r²SCAN+U shifted to the HSE06 gap predicts that F5GaTi [C2/c, no. 15] has a long-wavelength index of refraction of 1.76, an electronic part of the relative permittivity (ε_el) of 3.08, an optical constant n at 589 nm of 1.83, a zero-frequency electronic birefringence Δn(0) of 0.106, a Δn(589 nm) of 0.137 and an E_onset (direct absorption, α = 1/μm) of 2.90 eV.

r²SCAN predicts that TiTaAuC [R3m] has an intraband plasma frequency of 2.41 eV, an rms band velocity at the Fermi level of 3.56 ×10⁵ m/s, a ρ·λ of 31.7 ×10⁻¹⁶ Ω m², a minimum plasma frequency of 1.64 eV, a largest principal plasma frequency of 2.72 eV and a figure of merit ρλ along the optimal transport axis of 25.2 ×10⁻¹⁶ Ω m².